GaTh in Pnma, #62, ε_[001] = -1.5%, uniaxial by DFT-r2SCAN → longest Th bond length in the first coordination shell 3.290 Å, mean lateral strain ε_lat 0.464 %
AlTh in Cmcm, #63, ε_[100] = +3.6%, uniaxial by DFT-r2SCAN → longest Th bond length in the first coordination shell 3.362 Å, mean lateral strain ε_lat -1.014 %